Calculations on a parallel bilayer of GaSe with its upper layer shifted 1/6 of the cell's long diagonal from AbbA AbbA stacking (at +4% biaxial strain, sites lettered from the bottom, anions in capitals, AbbA BccB is at 1/3) with r2SCAN+rVV10 (remark: not checked against measurements) yield a relative stacking energy (AbbA BccB set to zero) of 51.84 meV per unit cell, a perpendicular distance between facing atomic planes of neighbouring layers of 3.651 angstrom and an electrostatic potential step Δφ across the slab (vacuum above minus below) of -1.6 mV.
With r2SCAN+rVV10, we obtain for a bilayer of GaSe-type Ga2SSe (S-Ga-Ga-Se from the bottom) on GaSe in AbbA AbbA stacking (sites lettered from the bottom, anions in capitals, strained to a common lattice) (remark: not checked against measurements) a relative stacking energy (AbbA BccB set to zero) of 68.18 meV per unit cell, a perpendicular distance between facing atomic planes of neighbouring layers of 3.903 angstrom and an electrostatic potential step Δφ across the slab (vacuum above minus below) of 236.2 mV.
Calculations on a parallel bilayer of GaSe-type AlSe on GaSe with its upper layer shifted 5/12 of the cell's long diagonal from AbbA AbbA stacking (sites lettered from the bottom, anions in capitals, strained to a common lattice, AbbA BccB is at 1/3) with r2SCAN+rVV10 (remark: not checked against measurements) yield a relative stacking energy (AbbA BccB set to zero) of 7.22 meV per unit cell, a perpendicular distance between facing atomic planes of neighbouring layers of 3.403 angstrom and an electrostatic potential step Δφ across the slab (vacuum above minus below) of 26.5 mV.
With r2SCAN+rVV10, we obtain for a bilayer of GaSe-type Ga2SeTe (Se-Ga-Ga-Te from the bottom) on GaSe-type Ga2SeTe (Te-Ga-Ga-Se from the bottom) midway between AbbA BccB and AbbA CaaC stacking (stacking listed bottom to top, anions in uppercase) (remark: not checked against measurements) a relative stacking energy (AbbA BccB set to zero) of 17.80 meV per unit cell and a perpendicular distance between facing atomic planes of neighbouring layers of 3.369 angstrom.
With r2SCAN+rVV10, we obtain for a bilayer of GaSe-type GaInS2 (S-In-Ga-S from the bottom) on GaSe in AbbA AbbA stacking (sites lettered from the bottom, anions in capitals, strained to a common lattice) (remark: not checked against measurements) a relative stacking energy (AbbA BccB set to zero) of 66.72 meV per unit cell, a perpendicular distance between facing atomic planes of neighbouring layers of 3.842 angstrom and an electrostatic potential step Δφ across the slab (vacuum above minus below) of 343.3 mV.